First-principles data

With r2SCAN ΔSCF, we obtain for a vanadium-on-gallium substitution in IGZO (InGaZnO4) (P2/m, no. 10) (Ga and Zn ordered in rows, charge +2, atom: Zn with 5 O at 1.96 to 2.27 Å, 3.4 Å from the defect) (remark: such values missed their lab check, which had only other elements) a Zn 2p core-level binding energy shift from the defect-free crystal of 0.83 eV, a Zn 2p BE shift due to initial-state effects, relative to the perfect lattice of 0.92 eV and a final-state contribution to the Zn 2p core-level shift relative to the perfect crystal of -0.09 eV.